{"formula": "wurtzite aluminum nitride", "case": "Au(Al), charge +2, spin 1, about C3v symmetry, nucleus: N with 3 Al at 1.96 Å and 1 Au at 2.07 Å, 3.21 Å from the atom with the most spin", "xc": "HSE06", "isotropic part of the nitrogen-14 hyperfine tensor [MHz]": 1.30, "dipolar hyperfine coupling T of ¹⁴N (A∥ = A_iso + 2T) [MHz]": -1.72, "¹⁴N nuclear quadrupole coupling constant [MHz]": 6.33, "asymmetry parameter of the electric-field-gradient (EFG) tensor": 0.00, "site spin magnetisation (Voronoi-cell integration) [electrons]": 0.002, "net s-electron spin within the atom's projector augmented-wave sphere [electrons]": 0.001}